Simulation summary

MoWO$_{4}$ (P2$_{1}$/c, No. 14)
functional: PET-MAD-S 1.6 (machine-learned potential)
arithmetic mean of the Voigt and Reuss shear moduli: 145.4 GPa
isotropic Young's modulus in the Voigt–Reuss–Hill (VRH) scheme: 370.5 GPa
polycrystalline Poisson's ratio ν (Hill average): 0.274
v$_{L}$ (polycrystal): 7.343 km s⁻¹
v$_{t}$ (polycrystal): 4.096 km s⁻¹
Θ$_{D}$ (elastic): 610.9 K

Al2PdAu (Fm-3m)
functional: r2SCAN+rVV10
mean atomic volume: 14.9 Å³ per atom

ordered HgS<sub>0.25</sub>Se<sub>0.25</sub>Te<sub>0.5</sub> (R3m, #160)
functional: PET-OMAD-S (machine-learned potential)
compression modulus: 45 GPa

AlGaAsSb (Pmm2, No. 25), on the lattice of GaAlPSb
functional: MACE-MPA-0 (machine-learned potential)
arithmetic mean of the Voigt and Reuss shear moduli: 28.55 GPa
isotropic Young's modulus in the Voigt–Reuss–Hill (VRH) scheme: 76.41 GPa

AlAuSe$_{2}$ (P6$_{3}$/mmc, No. 194)
functional: SevenNet-0 (machine-learned potential)
compression modulus: 58 GPa

wurtzite boron phosphide (P6$_{3}$mc, No. 186)
functional: PET-OMat-S (machine-learned potential)
arithmetic mean of the Voigt and Reuss shear moduli: 158.1 GPa
isotropic Young's modulus in the Voigt–Reuss–Hill (VRH) scheme: 355.0 GPa
elastic modulus C$_{11}$: 381.1 GPa
elastic modulus C$_{12}$: 59.68 GPa
elastic modulus C$_{13}$: 23.61 GPa
elastic modulus C$_{33}$: 435.2 GPa
measured: BP (F-43m): shear modulus 136 GPa, Young's modulus 324 GPa

rhombohedral Sb (R-3m)
functional: PET-OMat-S (machine-learned potential)
energy relative to the Pm$\bar{3}$m phase: -56.66 meV/atom

PtMg (P2$_{1}$3, No. 198), -1.5% biaxial strain in the (001) plane
functional: SevenNet-l3i5 (machine-learned potential)
mean atomic volume: 16.4 Å³ per atom

V3MnCP2 (P-62m)
functional: GGA-PBE
maximum site-projected spin moment: 1.750 μ_B

Hf$_{3}$Se$_{5}$Te (P3m1, No. 156)
functional: r2SCAN+D3(BJ)
E$_{form}$: -1.46 eV atom⁻¹

CdPb$_{2}$SeTe$_{2}$ (I4mm, No. 107), +2% biaxial strain in the (001) plane
functional: r²SCAN
mean atomic volume: 31.9 Å³ per atom

Sn$_{2}$CO (R$\bar{3}$m, No. 166)
functional: SevenNet-l3i5 (machine-learned potential)
elastic modulus C$_{44}$: 6.35 GPa
polycrystalline Poisson's ratio ν (Hill average): 0.435